Computed values

compound  symmetry  theory  result
CuMgPdF6  P42nm  r2SCAN+U  mean Bader basin volume (Cu) 8.9 Å³; mean Bader basin volume (Mg) 4.6 Å³; mean Bader basin volume (Pd) 14.6 Å³; mean Bader basin volume (F) 13.3 Å³
UPaK2S6  P4/mmm, no. 123  r2SCAN+rVV10  mean Bader basin volume (K) 23.3 Å³; mean Bader basin volume (Pa) 18.4 Å³; mean Bader basin volume (U) 18.2 Å³; mean Bader basin volume (S) 32.9 Å³
TaInI6  C2/m, no. 12  r2SCAN+rVV10  mean Bader basin volume (In) 26.0 Å³; mean Bader basin volume (Ta) 14.7 Å³; mean Bader basin volume (I) 46.1 Å³
SnPd7P2Te2  I4/mmm, no. 139  r²SCAN  mean Bader basin volume (Pd) 17.3 Å³; mean Bader basin volume (Sn) 16.0 Å³; mean Bader basin volume (P) 16.6 Å³; mean Bader basin volume (Te) 26.3 Å³
Sc2CeRb2Se6  C2/m, no. 12  r2SCAN+rVV10  mean Bader basin volume (Rb) 28.9 Å³; mean Bader basin volume (Ce) 19.2 Å³; mean Bader basin volume (Sc) 10.9 Å³; mean Bader basin volume (Se) 37.3 Å³
Ga4RhCo3  Pmmm, no. 47  r²SCAN  mean Bader basin volume (Co) 12.1 Å³; mean Bader basin volume (Rh) 16.0 Å³; mean Bader basin volume (Ga) 11.3 Å³
ScBaF5  C2/c, no. 15  r²SCAN  mean Bader basin volume (Ba) 22.2 Å³; mean Bader basin volume (Sc) 8.1 Å³; mean Bader basin volume (F) 13.0 Å³
Zn4Pd2Y  P42/mnm, no. 136  r²SCAN  mean Bader basin volume (Y) 15.8 Å³; mean Bader basin volume (Pd) 21.7 Å³; mean Bader basin volume (Zn) 14.2 Å³
Zn4LaSr  P6/mmm, no. 191  r²SCAN  mean Bader basin volume (Sr) 21.7 Å³; mean Bader basin volume (La) 23.0 Å³; mean Bader basin volume (Zn) 24.8 Å³
GaPtHf  P-62c, no. 190  r²SCAN  mean Bader basin volume (Hf) 13.3 Å³; mean Bader basin volume (Pt) 23.6 Å³; mean Bader basin volume (Ga) 14.7 Å³
Np5Sr5O19  P1, no. 1  r2SCAN+U  mean Bader basin volume (Sr) 16.3 Å³; mean Bader basin volume (Np) 14.4 Å³; mean Bader basin volume (O) 14.1 Å³
Sr6As2PN  P21/c  r2SCAN+rVV10  mean Bader basin volume (Sr) 21.8 Å³; mean Bader basin volume (As) 51.0 Å³; mean Bader basin volume (P) 41.2 Å³; mean Bader basin volume (N) 23.8 Å³